First-principles data

Calculations on an O atom (in C3H6O; bonded to C, and to Si of the surface) of reacted acetone (inserted into a surface Si-O bond) on dried amorphous SiO2, with strained, exposed Si and 1.4 free OH per nm² (coverage 0.69 per nm²) with PBEsol ΔSCF on r2SCAN+rVV10 geometries (remark: its lab check passed, but had no case like this; one small patch, and a learned potential made the glass; the surface is metastable, as it has a lower form; other products may be lower) yield a core-level O 1s binding energy (from the vacuum level of the adsorbate-free surface, calibrated to one measured line) of 537.98 eV and a core-level O 1s binding-energy shift (relative to the substrate's own line) of -0.19 eV.
Calculations on an O atom (in C4H10O3P; bonded to H and P; donating an H bond to O) of reacted BuPO3H2 (split into C4H10O3P (on Hf) and H (on O)) on hydroxylated monoclinic HfO2(-111), with 2.3 terminal OH and 2.3 bridging OH per nm² (coverage 0.76 per nm²) with r2SCAN ΔSCF on r2SCAN+rVV10 geometries (remark: its lab check passed, but had no case like this; other products may be lower) yield a core-level O 1s binding energy (from the vacuum level of the adsorbate-free surface, calibrated to one measured line) of 537.81 eV, a core-level O 1s binding-energy shift (relative to the substrate's own line) of 2.60 eV, an initial-state part of the O 1s shift (relative to the substrate's own line) of 1.00 eV and a final-state (screening) part of the O 1s shift (relative to the substrate's own line) of 1.60 eV.